Simulation summary

isolated neutral Lu–Pt diatomic system, zero of energy at infinitely separated atoms, lowest electronic state obtained / scalar-relativistic r2SCAN (remark: not checked against measurements) / potential energy of interaction with the atoms 1 Å apart 275.5 eV
amorphous In-Ga-Zn-O (In:Ga:Zn = 2:1:3), O atom (bonded to 2 In and 2 Zn at 1.92 to 2.48 Å), defect-free, melt-quenched sample 2 / r2SCAN (remark: such values missed their lab check; a learned potential made the glass) / ¹⁷O quadrupolar coupling constant C_Q 3.46 MHz / EFG tensor asymmetry 0.07
cubic boron monophosphide, O replacing P (O(P)), charge state +1 / r2SCAN / distance of the oxygen atom from its nominal lattice position 0.35 angstrom
isolated neutral B–Nb diatomic system, μ < 0 if Nb is δ−, lowest-energy electronic solution found / scalar-relativistic r2SCAN / electric dipole moment μ(r = 0.4 Å) 1.23 D / electric dipole moment μ(r = 0.45 Å) 1.52 D / electric dipole moment μ(r = 0.5 Å) 1.83 D / electric dipole moment μ(r = 0.6 Å) 2.49 D / electric dipole moment μ(r = 0.7 Å) 3.01 D / electric dipole moment μ(r = 0.8 Å) 3.46 D
gaseous SbH2Me, name: dihydrido(methyl)antimony / ωB97M-V//ωB97X-D3(BJ) (remark: not checked against measurements) / vertical ionization potential 9.20 eV / AIE 8.68 eV
rutile-type TiO2 with 1 Al on the Ti sublattice and 1 F on the O sublattice per 8-formula-unit cell, film orientation: (001), biaxial strain: +2%, space group: Cm, configuration: lowest in energy found / DD-PBE0 on r2SCAN+rVV10 geometries (remark: not checked against measurements) / theoretical electronic band gap 3.53 eV
Si (elemental silicon) in Fd-3m, primary knock-on silicon atom, E_PKA = 24.8 eV, one run, T = 0 K, 144 atoms, CN = 4 (Si), initial velocity along [0.29 0 -1], 44° off the PKA→bonded neighbor vector, impact parameter b = 1.4 Å to Si 4.3 Å ahead / r2SCAN molecular dynamics / displacement of the primary knock-on atom from its lattice site at 3.47 fs 0.45 angstrom / displacement of the primary knock-on atom from its lattice site at 5.26 fs 0.67 angstrom / displacement of the primary knock-on atom from its lattice site at 8.07 fs 1.01 angstrom / displacement of the primary knock-on atom from its lattice site at 11.07 fs 1.34 angstrom / displacement of the primary knock-on atom from its lattice site at 16.33 fs 1.89 angstrom / displacement of the primary knock-on atom from its lattice site at 25.16 fs 2.77 angstrom
the (120) twin boundary in MnP-type NiSi / PBEsol (remark: not checked against measurements) / GBE (grain boundary energy) 1.156 J/m^2
Zn-Si co-doped wurtzite AlN with 16.7% Zn and 16.7% Si on the cation sites, (0001) monodomain film, in-plane biaxial strain -1%, a single quasi-random Al32Zn8Si8N48 configuration / LDA (remark: not checked against measurements) / piezoelectric coefficient e33 1.16 C m⁻² / piezoelectric coefficient e31 -0.66 C m⁻² / piezoelectric coefficient e15 -0.43 C m⁻² / e31,f -0.98 C m⁻²
unsupported (-201) thin film of β-phase (C2/m) Ga2O3 with a thickness of 6 cation layers, indexed on a 12.2 × 3.0 × 5.8 Å cell, 2×1 cell, with 1 × (3 O replaced by 2 N) on each face per 45 Å² cell / r2SCAN+rVV10 (remark: the same calculation in HSE06 missed its lab check; the k-mesh can miss a band edge) / bulk-referenced ionization potential (average of the two surfaces) 7.54 eV
silicon dangling bond back-bonded to one silicon and two germanium atoms near the interface of HfO2/SiO2 on Si0.75Ge0.25(001) biaxially strained to match silicon, 0.6 Å into the Si0.75Ge0.25 from interface 4, the lower (001) face of Si0.75Ge0.25 against SiO2, total charge 0, reaction: Si-H + H′2 → Si-H′ + HH′ / r2SCAN (remark: one path at one site in one model; the same calculation in HSE06 missed its lab check) / forward barrier height 2.74 eV / back-reaction barrier, Eb,rev 2.74 eV / EFS − EIS 0.00 eV
isolated neutral Mg–Si diatomic system, lowest-energy electronic solution found, head-on encounter, energy as ECM / scalar-relativistic Hartree-Fock (remark: not checked against measurements) / apsis of the collision at 1000 eV 0.3665 angstrom / apsis of the collision at 3000 eV 0.2253 angstrom